DFT results

crystal, case, theory, remark, result
first transition state of the Si-N bond-breaking wet-etch reaction of Si(NH2)2F-NHSiH3 (SiN_x cluster model) with aqueous OH⁻, "1 further explicit water, etchant at 1 mol/L, associative path; at this point: Si-O forms", B3LYP-D4/C-PCM, -, "d(Si–N) for the bond to the leaving group 1.722 Å; imaginary frequency magnitude 141 cm-1; r(Si–O, forming) 2.655 Å; ∠(incoming group···central atom–leaving group) 84 degrees"
gas-phase reaction HCl + cyclo[NHSiH2NHSiH2] → NH2SiH2NHSiH2Cl, second reactant: a molecular model of a silazane ring of two Si; surface modeled: silicon nitride, ωB97X-D3(BJ), a structure keeps a stray imaginary mode, length of the reacting Si–N bond in the second reactant 1.73 Å; Mayer bond order (MBO) of the reactive Si–N bond in the second reactant 1.05; q_Hirshfeld(Si) at the reaction site in reactant 2 0.42 e
third saddle point on the path by which the HF2⁻ anion cleaves the Si–N bond of the silicon nitride model compound SiF3-NHSi(OH)3 in water, "3 further explicit waters, etchant at 1 mol/L, associative path; at this point: Si-O forms", B3LYP-D4/C-PCM, -, "d(Si–N) for the bond to the leaving group 1.930 Å; imaginary frequency magnitude 89 cm-1; r(Si–O, forming) 3.195 Å; ∠(incoming group···central atom–leaving group) 89 degrees"
first transition state in the aqueous cleavage of the Si-N bond of Si(NH2)2(OH)-NHSiH3 (a cluster model of silicon nitride) by water (helped by H2PO4⁻), "3 further explicit waters, etchant at 1 mol/L, associative path; at this point: Si-O forms", B3LYP-D4/C-PCM, -, "d(Si–N) for the bond to the leaving group 1.696 Å; imaginary frequency magnitude 36 cm-1; r(Si–O, forming) 3.294 Å; ∠(incoming group···central atom–leaving group) 76 degrees"
gas-phase transition state leading from C6H5NH2 + Si(OCH3)(OSiH3)3 to CH3OH + Si(OSiH3)3(NHC6H5), singlet path; second reactant: a molecular model of a methoxy group; surface modeled: silica, ωB97X-D3(BJ), -, length of the developing silicon–nitrogen bond 1.90 Å; Mayer bond order of the forming Si-N bond 0.77
"first intermediate of aqueous Si-N bond cleavage by H2O, assisted by H3PO4, in Si(NHSiH3)2(NH2)-NH2 (silicon nitride cluster model)", "3 further explicit waters, etchant at 1 mol/L, associative path; at this point: adduct", B3LYP-D4/C-PCM, -, d(Si–N) for the bond to the leaving group 1.745 Å; d(Si–O) of the new bond 1.815 Å; angle of the new bond relative to the bond to the leaving group 94 degrees
the second transition state in the aqueous cleavage of the Si-N bond of Si(NHSiH3)(NH2)2-NHSiH3 (a cluster model of silicon nitride) by OH⁻, "3 further explicit waters, etchant at 1 mol/L, associative path; at this point: H transfer", B3LYP-D4/C-PCM, -, d(Si–N) for the bond to the leaving group 2.008 Å; imaginary frequency magnitude 934 cm-1
second transition state of H3PO4-aided water attack on the silicon nitride model cluster Si(OH)2F-NHSiH3 in aqueous solution (Si–N cleavage pathway), "3 further explicit waters, etchant at 1 mol/L, associative path; at this point: H transfer", B3LYP-D4/C-PCM, -, d(Si–N) for the bond to the leaving group 1.795 Å; imaginary frequency magnitude 872 cm-1
gaseous Si(NEtMe)(OMe)2⁻, "singlet, anion of: (ethylmethylamido)dimethoxosilicon", ωB97X-D3(BJ), -, Si–N interatomic distance 1.791 Å; smallest silicon–oxygen internuclear separation (central atom to ligand) 1.743 Å; longest Si(center)–O(ligand) distance 1.757 Å; smallest angle subtended at silicon by its nitrogen and oxygen neighbours 98 degrees; widest angle at silicon between Si–N and Si–O bonds 99 degrees; ∠O–Si–O 94 degrees
second transition state of NH3-aided water attack on the silicon nitride model cluster SiF3-N(SiH3)2 in aqueous solution (Si–N cleavage pathway), "3 further explicit waters, etchant at 1 mol/L, associative path; at this point: 2 H transfers", B3LYP-D4/C-PCM, -, d(Si–N) for the bond to the leaving group 1.739 Å; imaginary frequency magnitude 498 cm-1
transition state of the first step of aqueous silicon–nitrogen bond cleavage by HF in the silicon nitride model compound Si(NH2)2(OH)–NHSiH3, "3 further explicit waters, etchant at 1 mol/L, associative path; at this point: Si-O forms", B3LYP-D4/C-PCM, -, "d(Si–N) for the bond to the leaving group 1.715 Å; imaginary frequency magnitude 136 cm-1; r(Si–O, forming) 2.358 Å; ∠(incoming group···central atom–leaving group) 83 degrees"
first transition state in the aqueous cleavage of the Si-N bond of Si(OH)2-NH in the ring Si(OH)2NH(SiH2NH)2 (a cluster model of silicon nitride) by HF2⁻, "3 further explicit waters, etchant at 1 mol/L, associative path; at this point: Si-F forms", B3LYP-D4/C-PCM, -, "d(Si–N) for the bond to the leaving group 1.832 Å; imaginary frequency magnitude 162 cm-1; r(Si–F, forming) 2.234 Å; ∠(incoming group···central atom–leaving group) 80 degrees"